r²SCAN with spin-orbit coupling predicts that orthorhombic intermetallic Hf₃Pd₄Bi₄ in #38 has a r²SCAN single-axis weight of the spin polarisation at the bottom of the conduction band of 55 % and a valley splitting at the valence band maximum (r2SCAN) of 0.000 meV. r²SCAN with spin-orbit coupling gives trigonal Pb₂InS₂I in #156 a r²SCAN single-axis weight of the spin polarisation at the bottom of the conduction band of 64 %, a spin splitting at the bottom of the conduction band with the r2SCAN meta-GGA of 44 meV, a r2SCAN share of the spin texture along one axis near the VBM of 50 %, a VB-edge spin splitting Δ_v from r2SCAN of 29 meV and an α_R (CBM, r2SCAN) of 1.09 eV Å.